compound & space group & case & theory & remark & result \\
\hline
the reaction SiI3CH2CHCH2* → CH2CHCH2* + SiI3* on Ni-terminated δ-Ni2Si(100) (axes b < a < c) & - & - & r²SCAN+rVV10//rev-vdW-DF2 & not checked against measurements & reaction energy (each species adsorbed separately) -1.32 eV \\
Al₀.₂₅Ga₀.₇₅N(0001) with an overlayer of Al₂O₃ & - & O vacancy (charge 0; 0.8 Å into the amorphous Al2O3 from the interface at the Ga face (0001) of Al0.25Ga0.75N; nearest its centre are Al at 1.5 Å, Ga at 1.5 Å and Al at 2.1 Å) in a stack & PBEsol on HSE06 geometries & atoms' shifts narrowly missed their lab check; one small model of the interface; the glass has partly ordered & initial-state Al 2p binding-energy shift caused by the defect (one atom 1.5 Å from the defect's centre) 0.44 eV; initial-state Ga 2p binding-energy shift caused by the defect (one atom 1.5 Å from the defect's centre) -0.04 eV; initial-state Al 2p binding-energy shift caused by the defect (one atom 2.1 Å from the defect's centre) 0.45 eV; initial-state O 1s binding-energy shift caused by the defect (one atom 2.2 Å from the defect's centre) 0.60 eV; initial-state O 1s binding-energy shift caused by the defect (one atom 2.6 Å from the defect's centre) 0.35 eV; initial-state O 1s binding-energy shift caused by the defect (one atom 2.7 Å from the defect's centre, the lower in value of 2 sorts there) 0.17 eV \\
amorphous gallium zinc oxide (1:2 Ga:Zn) with one O replaced by N & - & at an O site originally bonded to Ga at 1.86 Å, Ga at 1.87 Å, Zn at 2.00 Å & r²SCAN & a learned potential made the glass; not checked against measurements, and a related check on crystals missed; the RPA puts such levels lower in energy; one site in one model & transition level below conduction band (+1/-1) 0.98 eV \\
initially bare Ge(100), with buckled dimers (p(2×2)), after adsorbing 3.1 F per nm² & - & 1.28 nm² cell & HSE06//r²SCAN+rVV10 & r2SCAN+rVV10 missed its lab check on level shifts & shift of the vacuum level from the unmodified surface (against the potential deep in the slab) 1.22 eV \\
gas-phase dissociative ionization e⁻ + MoOCl(OMe) → MoOCl⁺ + OCH3 + 2 e⁻ & - & - & ωB97M-V//ωB97X-D3(BJ) & not checked against measurements & thermochemical threshold energy at 0 K 12.32 eV \\
H₃O⁺-mediated Si–N hydrolysis in the SiN_x cluster model Si(NH₂)₂(OH)-NHSiH₃ in aqueous acid & - & 3 further explicit waters, etchant at 1 mol/L, associative path & LC-ωPBE-D3(BJ)/SMD//B3LYP-D4 & this method missed its lab check & Gibbs energy of the reactant complex relative to the separated reactants (25 °C) -17.8 kJ/mol; Gibbs energy of the first transition state relative to the separated reactants (Si-O forms, 25 °C) 3.0 kJ/mol; Gibbs energy of the first intermediate relative to the separated reactants (adduct, 25 °C) -20.2 kJ/mol; Gibbs energy of the second transition state relative to the separated reactants (3 H transfers, 25 °C) -4.1 kJ/mol; Gibbs energy of the second intermediate relative to the separated reactants (adduct, 25 °C) -67.6 kJ/mol; Gibbs energy of the third transition state relative to the separated reactants (Si-O forms, 25 °C) -18.6 kJ/mol \\
isolated Mo adatom on Cu(111) under 3% biaxial tensile strain & - & - & r²SCAN+rVV10 & not checked against measurements & hopping diffusion barrier in the easiest direction 0.025 eV \\
cubic BAs & F-43m & interstitial Co & HSE & - & distance from the Co atom to its nearest neighbour, B (charge +1) 2.12 Å; distance from the Co atom to its nearest neighbour, B (charge 0) 2.09 Å \\